## gas-phase metathesis MoF6 + Al(N(CH3)2)3 → Mo(N(CH3)2)F5 + Al(N(CH3)2)2F
PBE0-D3(BJ)//ωB97X-D3(BJ) results
remark: not checked against measurements
ΔH_rxn at 298 K: -117.9 kJ/mol